At the DFT (r2SCAN) level, CaCu5-type LaCu5 [P6/mmm] shows a Fermi-surface rms of the electron group velocity of 0.50 ×10⁶ m/s, a ħω_ln of 11 meV, a λ-weighted rms phonon frequency √⟨ω²⟩ of 14 meV, an electron-phonon coupling constant λ times mean square phonon energy of 93 meV², a phonon energy at which the cumulative electron-phonon coupling λ(ω) reaches half its total of 12 meV and a ħω_max of 31 meV.
At the PBEsol+SOC level, Au shows a Fermi-surface rms of the electron group velocity of 1.27 ×10⁶ m/s, a ħω_ln of 8.9 meV, a λ-weighted rms phonon frequency √⟨ω²⟩ of 10 meV, an electron-phonon coupling constant λ times mean square phonon energy of 20 meV², a phonon energy at which the cumulative electron-phonon coupling λ(ω) reaches half its total of 9.3 meV and a ħω_max of 19 meV.
According to PBEsol+SOC, ThIrSi3 [I4mm] has a Fermi-surface rms of the electron group velocity of 0.49 ×10⁶ m/s, a ħω_ln of 18 meV, a λ-weighted rms phonon frequency √⟨ω²⟩ of 25 meV, an electron-phonon coupling constant λ times mean square phonon energy of 280 meV², a phonon energy at which the cumulative electron-phonon coupling λ(ω) reaches half its total of 18 meV and a ħω_max of 55 meV.
At the DFT (r2SCAN) level, Y2Ga6Al [P-3m1] shows a Fermi-surface rms of the electron group velocity of 0.77 ×10⁶ m/s, a ħω_ln of 13 meV, a λ-weighted rms phonon frequency √⟨ω²⟩ of 17 meV, an electron-phonon coupling constant λ times mean square phonon energy of 120 meV², a phonon energy at which the cumulative electron-phonon coupling λ(ω) reaches half its total of 14 meV and a ħω_max of 41 meV.